{"formula": "AlN", "case": "(H_i–Zr_Al) defect complex, charge -1, spin 1/2, about Cs symmetry, nucleus: Al with 4 N at 1.83 to 1.91 Å, 5.31 Å from the atom with the most spin", "xc": "r2SCAN on HSE06 geometries", "remark": "the isotropic part lacks core polarization", "a_iso(²⁷Al) [MHz]": 22.7, "²⁷Al dipolar hyperfine coupling b (A∥ = a_iso + 2b) [MHz]": 1.02}
{"formula": "sapphire (Al2O3)", "case": "Li_Al, charge -1, spin 1/2, about C1 symmetry, nucleus: Al with 6 O at 1.86 to 1.95 Å, 1.92 Å from the atom with the most spin", "xc": "r2SCAN on HSE06 geometries", "remark": "the isotropic part lacks core polarization", "a_iso(²⁷Al) [MHz]": -16.3, "²⁷Al dipolar hyperfine coupling b (A∥ = a_iso + 2b) [MHz]": 0.79}